Simulation summary

tetragonal Pb₃S₂Se [P4/mmm], aluminum substituting for lead (AlPb) (next to 5 S and 1 Se), 1/12 substitution
functional: r2SCAN+rVV10
remark: doubtful: it includes the strain energy of another functional's geometry
substitution energy: -0.2 eV

orthorhombic scandium tantalate [Pmn2₁], (100) slab, d_slab = 5.9 Å
functional: r2SCAN+rVV10
remark: doubtful: it includes the strain energy of another functional's geometry
surface energy: 0.7 J/m2

monoclinic InSeS [P2₁/c]
functional: r²SCAN
lattice constant a: 5.465 Å
lattice constant b: 8.684 Å
lattice constant c: 6.717 Å

rhombohedral YPt₄GaAl₂ [R3̄m], lead substituting for gallium (PbGa), 1/4 substitution
functional: r²SCAN
lattice constant a: 4.273 Å
lattice constant c: 26.23 Å
mean distance from the doped site to its 8 nearest neighbours: 2.721 Å
change in volume per atom: 2.156 %

orthorhombic RuPd₇Pt [Imm2]
functional: r²SCAN
remark: doubtful
net moment: 0.7 μB/atom

cubic RuSeTe [P2₁3], (001) slab, d_slab = 6.2 Å
functional: r²SCAN
electron affinity: 4.3 eV

rhombohedral CoNiCu₃ [R3m]
functional: PBEsol
net moment: 0.3 μB/atom

tetragonal MgRh₂Ni [I4̄m2]
functional: SevenNet-l3i5 (machine-learned potential)
elastic constant C44: 70.85 GPa
Poisson's ratio (Hill average): 0.386
longitudinal speed of sound in a polycrystal: 5.368 km/s
transverse speed of sound in a polycrystal: 2.316 km/s
elastic Debye temperature: 324.1 K

orthorhombic KLi₂As [Pmmn]
functional: r²SCAN
energy of formation: -0.7 eV/atom

CaTa2Ru3 [P4/mmm]
functional: SevenNet-l3i5 (machine-learned potential)
elastic constant C44: 30.35 GPa
Poisson's ratio (Hill average): 0.360
longitudinal speed of sound in a polycrystal: 4.147 km/s
transverse speed of sound in a polycrystal: 1.939 km/s
elastic Debye temperature: 250.8 K

orthorhombic Hf₂CrN₃ [Immm], (001) slab, d_slab = 13.8 Å
functional: PBEsol
density of states within about 0.2 eV of the Fermi level: 0.329 states/eV per atom
spin polarisation near the Fermi level: 1.70 %
largest spin moment on one atom: 2.320 μB

tetragonal Ta₃WMo₂ [P4/mmm], (101) slab, d_slab = 9.1 Å
functional: r2SCAN+SOC
density of states within about 0.2 eV of the Fermi level: 0.796 states/eV per atom

orthorhombic Sr₂Ga₃ [Fdd2], (100) slab, d_slab = 7.8 Å
functional: SG4
work function: 2.5 eV

rhombohedral Zn₇S₆Se [R3m], neutral sulfur-site vacancy (VS) (site 4 of 6), 42 atoms/cell
functional: HSE06
mean outward shift of the defect site's first shell of neighbours: -0.237 Å
largest shift of a host atom: 0.516 Å

In4TeS3 [Fmm2]
functional: HISS
remark: doubtful: the cell and its end members may not have kept one structure
energy of mixing from InTe and InS in the I4/mcm structure: 25.14 meV/atom

rhombohedral LiFePb₂O₆ [R3], neutral lead-site vacancy (VPb) (site 2 of 2), 40 atoms/cell
functional: PBEsol
density of states within about 0.4 eV of the Fermi level: 0.219 states/eV per atom
spin polarisation near the Fermi level: -80.27 %
net spin moment of the cell: 8.108 μB
largest spin moment on one atom: 1.693 μB

tetragonal Hf₄Mn [I4/m], zirconium substituting for hafnium (ZrHf), 1/20 substitution
functional: r2SCAN-L
substitution energy: 0.0 eV

tetragonal CuCd₂AlS₄ [I4̄]
functional: PBEsol
remark: doubtful
static permittivity: 10

cubic Ba₂ScBiO₆ [Fm3̄m], neutral native oxygen interstitial (Oᵢ), 30 atoms/cell
functional: r²SCAN
theoretical widest gap near the Fermi level: 2.301 eV
theoretical gap between filled and empty levels: 2.301 eV

β-cobalt aluminide, manganese substituting for aluminum (MnAl), 3.12% Mn substitution
functional: SOGGA11
density of states within about 0.4 eV of the Fermi level: 0.556 states/eV per atom
spin polarisation near the Fermi level: 8.27 %
net spin moment of the cell: 5.098 μB
largest spin moment on one atom: 3.037 μB

monoclinic CsLiMgS₂ [C2/m]
functional: r²SCAN
lattice constant a: 13.38 Å
lattice constant b: 4.138 Å
lattice constant c: 10.43 Å

triclinic Pt₄SSe₄Te₃ [P1], iron substituting for platinum (FePt) (next to 1 S, 1 Se and 4 Te), 1/8 substitution
functional: HSE06
density of states within about 0.4 eV of the Fermi level: 0.158 states/eV per atom
spin polarisation near the Fermi level: 1.70 %
net spin moment of the cell: 0.943 μB
largest spin moment on one atom: 1.575 μB

trigonal Pd₁₃Al₉ [P3̄m1], zinc substituting for aluminum (ZnAl) (site 1 of 3), 1/18 substitution
functional: HSE06
remark: doubtful
substitution energy: 0.7 eV

orthorhombic ZrRhAs [Pnma], (010) slab, d_slab = 5.9 Å
functional: PBEsol
theoretical band gap: 0.0 eV

tetragonal Hf₂Ti₂BiSb [I4mm], gallium substituting for antimony (GaSb), 1/5 substitution
functional: HSE06
remark: doubtful: it includes the strain energy of another functional's geometry
substitution energy: 0.3 eV

hexagonal tungsten disilicide [P6₂22], erbium substituting for tungsten (ErW), 1/9 substitution
functional: r²SCAN
substitution energy: 0.1 eV

cubic NaSrAs [F4̄3m], neutral lithium at an interstitial site (Liᵢ), 24-atom cell, chemical potentials of the pure elements
functional: SevenNet-0 (machine-learned potential)
defect formation energy: -0.1 eV

cubic NiSeS [P2₁3], (001) slab, d_slab = 8.5 Å
functional: HSE06
remark: doubtful
theoretical band gap: 0.4 eV

chalcopyrite AgGaS2 [I-42d], Ti substituting for Ga, 1 in 8
functional: r²SCAN
lattice constant a: 5.735 Å
lattice constant c: 10.52 Å
mean distance from the doped site to its 4 nearest neighbours: 2.349 Å
change in volume per atom: 0.617 %

hexagonal Zr₃PtCu₂Al₃ [P6̄2m], (101̄0) slab, d_slab = 5.7 Å
functional: MACE-MPA-0 (machine-learned potential)
surface energy: 1.9 J/m2

monoclinic Mg₁₂S₁₀TeSe [C2]
functional: HLE17
mean electron mass: 0.32 m_e

KCaBrI2 [P21/m], (010) surface, 9.1 Å film
functional: r²SCAN
mean distance to the nearest neighbour: 2.965 Å
distance between the film's outermost nuclei: 8.292 Å
shortest distance between two atoms: 2.728 Å